rev-vdW-DF2//r2SCAN+rVV10 run on bare W(110) slab, reaction Hf(NEtMe)4 → C12H31HfN4* + H* (by C-H scission; Hf(NEtMe)4 = tetrakis(ethylmethylamido)hafnium) at a full inhibitor layer of butanal (bound by butanal → C4H7O* + ½ H2; 4.0 per nm²), less one molecule per cell,, 1.48 nm² periodic slab model (remark: not checked against measurements) finished: ΔETS (vs. separated reactants) = -0.08 eV, activation energy Ea referenced to the adsorbed state = 0.84 eV, ΔETS, inhibited minus uninhibited surface, each at its best site = 2.75 eV
harmonic transition-state theory on r2SCAN+rVV10//rev-vdW-DF2 run on ScCp2Cl* + AlI3* → ScCp2* + AlClI3* on the Al/Sc-terminated Al3Sc(111) surface (remark: the same calculation in rev-vdW-DF2 missed its lab check on barriers; further bonds break past the saddle) finished: 200 °C forward rate constant per site at unit coverages, log10(k/s⁻¹) = 3.6, 300 °C forward rate constant per site at unit coverages, log10(k/s⁻¹) = 5.2, 400 °C forward rate constant per site at unit coverages, log10(k/s⁻¹) = 6.3, log₁₀(k_−1/s⁻¹), reverse step, per site with θ = 1 for each reacting adsorbate, T = 300 °C = 12.2
r2SCAN with spin–orbit coupling + Boltzmann transport with a constant relaxation time run on Ba-Au-In compound BaAu2In2 (space group No. 62), after r2SCAN structural relaxation, unit cell with b < a < c (remark: the same calculation in r2SCAN missed its lab check on Hall coefficients for a constant mean free path; so anisotropic that a polycrystal's value can lie far from the mean) finished: ordinary low-field Hall coefficient RH for B ∥ a at 295 K (negative for electrons) = 2.85 ×10⁻¹⁰ m³/C, ordinary low-field Hall coefficient RH for B ∥ b at 295 K (negative for electrons) = 9.51 ×10⁻¹⁰ m³/C, low-field ordinary RH (295 K, H ∥ c) = 4.89 ×10⁻¹⁰ m³/C, ordinary Hall effect (OHE) coefficient averaged over orientations at 295 K (weak field, negative for electrons) = 5.75 ×10⁻¹⁰ m³/C
ωB97M-V/C-PCM//B3LYP-D4 run on aqueous cleavage of the Si-O bond of Si(CH3)-O at a corner of the cage Si4O6, whose other corners bear H (a cluster model of a low-k organosilicate) by HF, extra explicit waters: 3, etchant: 1 M, mechanism: associative (remark: this method missed its lab check) finished: reactant-complex free energy at 25 °C, referenced to the free reactants = 37.5 kJ mol⁻¹, free energy of TS1 (Si–F formation with H transfer) relative to the isolated reactants at 25 °C = 64.2 kJ mol⁻¹, ΔG of the adduct intermediate with respect to the separate reactants at 25 °C = 66.6 kJ mol⁻¹, ΔG(separated reactants → product complex) at 25 °C = -46.2 kJ mol⁻¹
r2SCAN run on amorphous InGaZnO4 (cooled at 270 K/ps), O atom (bonded to 3 In; 3.22 Å from the defect) at an O vacancy holding one H (charge +1; as H on metal; the missing O was bonded to 1 In and 3 Zn; nearest metals Zn at 1.9 Å, Zn at 2.3 Å, In at 2.6 Å, Zn at 2.9 Å and Ga at 3.2 Å) (remark: not checked against measurements; a learned potential made the glass; includes a lasting rearrangement of the glass; without the cell's charged background, about 0.2 eV higher per unit of positive charge; with the core hole its sign may differ) finished: O 1s binding energy shift in the initial-state approximation, relative to the O mean in the pristine film = -0.13 eV, initial-state O 1s core-level binding energy shift relative to the same atom in the defect-free structure = -0.11 eV
r2SCAN run on an O vacancy with added H near the interface of amorphous Al2O3 on amorphous In3GaZn2O8, 1.3 Å into the amorphous Al2O3 from interface 1 (remark: one site in one model; a nearby site is lower; a lower state of another sort isn't counted; a lower structure may be missing; the passivant doesn't stay bonded at the defect; includes a wider rearrangement of the stack; its depth differs with its charge; not checked against measurements) finished: E_reaction (passivation, H2 reservoir) at EF = E_midgap of amorphous In3GaZn2O8, negative for exothermic = -2.31 eV
rev-vdW-DF2 run on SiH2I on Si-terminated NiSi2(111) finished: nearest-neighbor distance from adsorbate Si to surface Si = 2.33 Å, Si–H bond length in the adsorbate = 1.50 Å, Si–I bond length in the adsorbate = 2.49 Å
a collision-limit estimate on ωB97M(2)//PBE0-D3(BJ) run on gas-phase reaction ZnH(NH2) → Zn(NH2) + H (remark: not checked against measurements) finished: log10 of the upper-bound first-order rate constant (s⁻¹) in the high-pressure limit at 200 °C = -21.5, log10 of the upper-bound first-order rate constant (s⁻¹) in the high-pressure limit at 300 °C = -14.9, log10 of the upper-bound first-order rate constant (s⁻¹) in the high-pressure limit at 400 °C = -10.2